Crystal & System & Method & Remark & Reaction energy of the ligand's uptake [eV] \\
\hline
bare (0001) surface of α-Al2O3 & reaction Al* + CH3SH(g) → Al(SCH3)* + H* (on O) at a top Al atom (originally bonded to 3 O), 1.37 nm² cell & ωB97M-V//r2SCAN+rVV10 & not checked against measurements & -1.52 \\
bare a-HfO2 & reaction Hf* + HCOOH(g) → Hf(HCOO)* + H* (on O) at a top Hf atom (originally bonded to 5 O), 1.19 nm² cell & ωB97M-V//r2SCAN+rVV10 & not checked against measurements; one patch of a glass that a learned potential made & -2.93 \\
InF3(01-12) & reaction In* + F* + Si(CH3)3(OCH3)(g) → In(OCH3)* + SiF(CH3)3(g) at a top In atom (originally bonded to 6 F), 1.17 nm² cell & HSE06-D3(BJ)//r2SCAN+rVV10 & not checked against measurements & -0.42 \\
LiF(100) & reaction Li* + CH3CN(g) → Li(CH3CN)* at a top Li atom (originally bonded to 5 F), 1.18 nm² cell & HSE06-D3(BJ)//r2SCAN+rVV10 & not checked against measurements & -0.41 \\
adatom on Ir(111) & reaction Ir* + Hhfac(g) → Ir(hfac)* + 0.5 H2(g) at the added Ir atom (originally bonded to 3 Ir), 1.59 nm² cell & RPBE//r2SCAN+rVV10 & not checked against measurements; its electronic state is in doubt & -1.06 \\
α-AlF3(01-12) with one extra AlF3 formula unit & reaction Al(NMe2)2* + F* + HNMe2(g) → Al(NMe2)3* + HF(g) at the added Al atom (originally bonded to 5 F), 1.92 nm² cell & rev-vdW-DF2//r2SCAN+rVV10 & not checked against measurements & 1.23 \\
fluorinated (010)-oriented beta-phase Ga2O3, fluorine areal density 11.6×10¹⁴ cm⁻² & reaction Ga(acac)* + F* + Sn(acac)2(g) → Ga(acac)2* + SnF(acac)(g) at a top Ga atom (originally bonded to 3 F and 2 O), 1.37 nm² cell & HSE06-D3(BJ)//r2SCAN+rVV10 & not checked against measurements; a state may be metastable; the surface is metastable, as it has a lower form & -0.43 \\
bare monoclinic HfO2(-111) & reaction Hf(acac)* + Hacac(g) → Hf(acac)2* + H* (on O) at a top Hf atom (originally bonded to 6 O), 1.31 nm² cell & rev-vdW-DF2//r2SCAN+rVV10 & not checked against measurements; a state may be metastable; crowded by its periodic images & -1.90 \\
HfF4 in amorphous form & reaction HfCl* + F* + HCl(g) → HfCl2* + HF(g) at a top Hf atom (originally bonded to 6 F), 1.39 nm² cell & rev-vdW-DF2//r2SCAN+rVV10 & not checked against measurements; one site of one small amorphous model & 0.26 \\
bare bixbyite In2O3(111) & reaction In(CH3COO)2* + CH3COOH(g) → In(CH3COO)3* + H* (on O) at a top In atom (originally bonded to 5 O), 1.78 nm² cell & ωB97M-V//r2SCAN+rVV10 & not checked against measurements; a state may be metastable & -1.62 \\
CaF2(111) & reaction CaCl* + F* + SiCl4(g) → CaCl2* + SiFCl3(g) at a top Ca atom (originally bonded to 7 F), 1.52 nm² cell & r2SCAN+rVV10 & not checked against measurements & -0.64 \\
HfF4(100) & reaction Hf(OCH3)* + F* + Si(CH3)3(OCH3)(g) → Hf(OCH3)2* + SiF(CH3)3(g) at a top Hf atom (originally bonded to 6 F), 1.52 nm² cell & HSE06-D3(BJ)//r2SCAN+rVV10 & not checked against measurements; a state may be metastable & -0.28 \\
LaF3(0001) & reaction La(HCOO)* + F* + HCOOH(g) → La(HCOO)2* + HF(g) at a top La atom (originally bonded to 9 F), 1.33 nm² cell & RPBE//r2SCAN+rVV10 & not checked against measurements & 0.16 \\
AlN(0001), with three F for every four top Al atoms & reaction Al* + F* + Hacac(g) → Al(acac)* + HF(g) at a top Al atom (originally bonded to 3 N and 3 F), 1.33 nm² cell & ωB97M-V//r2SCAN+rVV10 & not checked against measurements; the polar slab has an unscreened field & -2.20 \\
CuCl2(001) & reaction Cu* + Cl* + HBr(g) → CuBr* + HCl(g) at a top Cu atom (originally bonded to 4 Cl), 1.67 nm² cell & rev-vdW-DF2//r2SCAN+rVV10 & not checked against measurements; a lower magnetic state may exist; its electronic state is in doubt & -0.16 \\
fluorinated rutile SnO2(110), with 9.3 F per nm² & reaction Sn(CH3)3* + F* + CH4(g) → Sn(CH3)4* + HF(g) at a top Sn atom (originally bonded to 5 O and 1 F), 1.29 nm² cell & ωB97M-V//r2SCAN+rVV10 & not checked against measurements; a state may be metastable; sensitive to the slab's thickness; the last uptake includes an O atom's return to its site & 2.77 \\
CdF2(111) & reaction Cd* + F* + Al(CH3)3(g) → Cd(CH3)* + AlF(CH3)2(g) at a top Cd atom (originally bonded to 7 F), 1.50 nm² cell & rev-vdW-DF2//r2SCAN+rVV10 & not checked against measurements; a state may be metastable & -0.21 \\
clean (10-10)-oriented slab of wurtzite ZnO & reaction Zn(tfac)* + Htfac(g) → Zn(tfac)2* + H* (on O) (tfac = trifluoroacetylacetonate) at a top Zn atom (originally bonded to 3 O), 1.34 nm² cell & ωB97M-V//r2SCAN+rVV10 & not checked against measurements; a state may be metastable; crowded by its periodic images & -1.83 \\
pristine CoO(100) surface & reaction Co(hfac)* + Hhfac(g) → Co(hfac)2* + H* (on O) at a top Co atom (originally bonded to 5 O), 1.42 nm² cell & r2SCAN+rVV10 & not checked against measurements; crowded by its periodic images & -2.01 \\
CuI(110) & reaction Cu* + I* + HNMe2(g) → Cu(NMe2)* + HI(g) at a top Cu atom (originally bonded to 3 I), 1.52 nm² cell & ωB97M-V//r2SCAN+rVV10 & not checked against measurements; includes a rearrangement of the surface & 1.99 \\
amorphous GaF3 & reaction Ga(hfac)* + F* + Hhfac(g) → Ga(hfac)2* + HF(g) at a top Ga atom (originally bonded to 5 F), 1.39 nm² cell & ωB97M-V//r2SCAN+rVV10 & not checked against measurements; crowded by its periodic images; one site of one small amorphous model & -0.03 \\
ZnF2(110) & reaction ZnBr* + F* + HBr(g) → ZnBr2* + HF(g) at a top Zn atom (originally bonded to 5 F), 1.65 nm² cell & HSE06-D3(BJ)//r2SCAN+rVV10 & not checked against measurements & -0.49 \\
LaCl3(10-10) & reaction La(OiPr)* + Cl* + iPrOH(g) → La(OiPr)2* + HCl(g) at a top La atom (originally bonded to 8 Cl), 1.96 nm² cell & ωB97M-V//r2SCAN+rVV10 & not checked against measurements & 0.34 \\
SnF4(001) & reaction Sn* + pyridine(g) → Sn(py)* (py = pyridine) at a top Sn atom (originally bonded to 6 F), 1.65 nm² cell & HSE06-D3(BJ)//r2SCAN+rVV10 & not checked against measurements & -1.67 \\
NiCl2(10-14) & reaction Ni* + Cl* + HCOOH(g) → Ni(HCOO)* + HCl(g) at a top Ni atom (originally bonded to 5 Cl), 1.44 nm² cell & r2SCAN+rVV10 & not checked against measurements & 0.37 \\